Computed values

Compound	Space group	System	measured	Theory	Result
cubic Fe₂VSi	Fm3̄m, cubic	-	-	PBEsol	N(E) within ~0.2 eV of EF 0.923 states/eV per atom; mean magnitude of the group velocity on the Fermi surface 1.647 10⁵ m/s; DOS spin polarization near EF 79.72 %; elastic modulus C12 254.1 GPa; elastic modulus C44 131.9 GPa; max. atomic spin moment ms 0.443 Bohr magnetons
tetragonal ZrCr₂CN₂	I4mm, tetragonal	under biaxial strain of -2.4% in the (001) plane	-	LDA	N(E) within ~0.2 eV of EF 0.595 states/eV per atom; DOS spin polarization near EF 33.24 %; max. atomic spin moment ms 1.838 Bohr magnetons
Mo2SbS2	P21/m	-2% biaxial strain in the (001) plane	-	PBEsol	N(E) within ~0.2 eV of EF 0.330 states/eV per atom; total energy per atom referenced to zero strain 9.503 meV/atom; average in-plane stress (σxx + σyy)/2 (tensile > 0) -4.044 GPa
ZrTiN2	P4/mmm	-2.4% biaxial strain in the (001) plane	-	PBEsol	N(E) within ~0.2 eV of EF 0.392 states/eV per atom; mean magnitude of the group velocity on the Fermi surface 7.603 10⁵ m/s; total energy per atom referenced to zero strain 29.07 meV/atom; average in-plane stress (σxx + σyy)/2 (tensile > 0) -19.04 GPa
AgAl	Fd-3m	-	-	LDA (VWN)	N(E) within ~0.2 eV of EF 0.452 states/eV per atom; mean magnitude of the group velocity on the Fermi surface 9.190 10⁵ m/s
cubic AlCuBe₄	F4̄3m, cubic	under biaxial strain of -4.5% in the (110) plane	-	revPBE	N(E) within ~0.2 eV of EF 0.149 states/eV per atom
NbTaAl6	C2/m	-2% biaxial strain in the (001) plane	-	r2SCAN+rVV10	N(E) within ~0.2 eV of EF 0.118 states/eV per atom
L12 Ni₃Fe	Pm3̄m, cubic	(001)-plane biaxial strain: +2%, cell clamped out of plane	unstrained Fe0.25Ni0.75 (Pm-3m): ordered moment 3.1 μB (single crystal, for Fe, 300 K, atomically ordered, neutron scattering)	PBEsol	N(E) within ~0.2 eV of EF 0.772 states/eV per atom; DOS spin polarization near EF -59.43 %; max. atomic spin moment ms 2.877 Bohr magnetons; total energy per atom referenced to zero strain 11.98 meV/atom; average in-plane stress (σxx + σyy)/2 (tensile > 0) 8.803 GPa